Calculations on a free-standing (100) film of 6 cation layers cut from polar orthorhombic (Pca21) ZrO2 (polar axis c, with 1 × (O replaced by 2 Cl) on each face per 26 Å² cell) with LDA on r²SCAN+rVV10 geometries (remark: not checked against measurements) yield a surface energy (mean of both faces, relative to the crystal and free HCl and H2O at 0 K) of 0.88 J/m², an energy relative to the bulk monoclinic (P21/c) phase and free HCl and H2O at 0 K of 275.7 meV per cation, an energy of the crystal that it was cut from relative to the bulk monoclinic (P21/c) phase of 40.1 meV per cation, an energy change from the bare film (per O replaced by 2 Cl, taking up HCl and giving off H2O, negative if favorable) of -1.377 eV and a magnitude of the difference between its faces' vacuum levels of 0.00 eV.

Calculations on a free-standing (011) film of 10 cation layers cut from monoclinic (P21/c) Hf0.5Zr0.5O2 (Hf and Zr in alternate planes, bare) with PBEsol on r²SCAN+rVV10 geometries (remark: not checked against measurements) yield a surface energy (mean of both faces) of 1.56 J/m², an energy relative to the bulk monoclinic (P21/c) phase of 366.0 meV per cation and a magnitude of the difference between its faces' vacuum levels of 0.01 eV.

Calculations on a free-standing (110) film of 6 cation layers cut from tetragonal (P42/nmc) HfO2 (indexed on a 3.6 × 3.6 × 5.2 Å cell, at -1.5% biaxial strain, bare) with PBEsol on r²SCAN+rVV10 geometries (remark: not checked against measurements; it may have no barrier to the lower form; only metastable) yield a surface energy (mean of both faces, relative to the equally strained crystal) of 1.82 J/m², an energy relative to the bulk monoclinic (P21/c) phase without strain of 633.0 meV per cation and a magnitude of the difference between its faces' vacuum levels of 0.00 eV.

With r²SCAN+rVV10, we obtain for a free-standing (101) film of 3 cation layers cut from anatase (I41/amd) TiO2 (bare) (remark: not checked against measurements) a surface energy (mean of both faces) of 0.82 J/m² and a magnitude of the difference between its faces' vacuum levels of 0.00 eV.

Calculations on the (100) surface of Ni2Si (Pnma, no. 62) (outer planes as cut: Ni/Ni/Ni/Ni at depths of 0.0/0.6/1.1/1.7 Å, axes: 5.0 × 3.7 × 7.0 Å) with rev-vdW-DF2 (remark: not checked against measurements) yield a surface energy (at mid-range chemical potentials) of 2.86 J/m², a surface energy (Si-poor limit) of 2.60 J/m² and a surface energy (Si-rich limit) of 3.12 J/m².

With LDA on r²SCAN+rVV10 geometries, we obtain for a free-standing (100) film of 6 cation layers cut from β (C2/m) Ga2O3 (indexed on a 12.2 × 3.0 × 5.8 Å cell, 2×1 cell, with 1 × (O replaced by 2 F) on each face per 35 Å² cell) (remark: not checked against measurements) a surface energy (mean of both faces, relative to the crystal and free HF and H2O at 0 K) of 0.52 J/m², an energy relative to the bulk β (C2/m) phase and free HF and H2O at 0 K of 95.1 meV per cation, an energy change from the bare film (per O replaced by 2 F, taking up HF and giving off H2O, negative if favorable) of -0.567 eV and a magnitude of the difference between its faces' vacuum levels of 0.00 eV.

Calculations on the (10-12) surface of NbSi2 (P6422) (outer planes as cut: Si/Si2/Si/NbSi at depths of 0.0/0.5/0.9/1.3 Å) with RPBE//rev-vdW-DF2 (remark: not checked against measurements) yield a surface energy (at mid-range chemical potentials) of 1.86 J/m².

With optB88-vdW//rev-vdW-DF2, we obtain for the (111) surface of AlCu (C2/m, no. 12) (outer planes as cut: Al2/Cu/AlCu/Cu at depths of 0.0/0.8/1.1/1.4 Å, axes: 12.1 × 4.1 × 6.9 Å) (remark: not checked against measurements) a surface energy (at mid-range chemical potentials) of 1.59 J/m².

With LDA on rescaled PBEsol geometries, we obtain for the (3 2 -1) facet of WSi2 (C11b structure, unreconstructed, vicinal to (110), lowest-energy edge termination in PBEsol at midway chemical potentials, whose least coordinated atom is Si with 5 neighbours, stoichiometric) (remark: not checked against measurements) a surface energy of 2.71 J/m².

With r²SCAN on r²SCAN+rVV10 geometries, we obtain for a free-standing (0001) film of 6 cation layers cut from wurtzite (P63mc) GaN (2×2 cell, with 3 × (NH2⁻ added on the positive face and H⁺ added on the negative face) per 35 Å² cell) (remark: not checked against measurements) a surface energy (mean of both faces, relative to the crystal and free NH3 at 0 K) of 0.45 J/m², an energy relative to the bulk wurtzite (P63mc) phase and free NH3 at 0 K of 82.6 meV per cation and an energy change from the bare film (per pair of charges put on the faces, taking up NH3, negative if favorable) of -4.158 eV.

With HSE06 on r²SCAN+rVV10 geometries, we obtain for a free-standing (100) film of 4 cation layers cut from body-centred tetragonal (P42/mnm) AlN (indices based on a 5.3 × 5.3 × 3.1 Å unit cell, bare surfaces) (remark: not checked against measurements) a surface energy (mean of both faces) of 1.66 J/m², an energy relative to the bulk wurtzite (P63mc) phase of 488.9 meV per cation, an energy of the crystal that it was cut from relative to the bulk wurtzite (P63mc) phase of 66.8 meV per cation and a magnitude of the difference between its faces' vacuum levels of 0.00 eV.

Calculations on the (6-1-50) surface of Ru (P63/mmc) (unreconstructed, terrace ending in a close pair of planes, vicinal to (10-10), lowest-energy edge termination in PBEsol, whose least coordinated atom is Ru with 7 neighbours) with r²SCAN+rVV10 on rescaled PBEsol geometries (remark: not checked against measurements; run without spin, though a magnetic state lies lower) yield a surface energy of 3.78 J/m².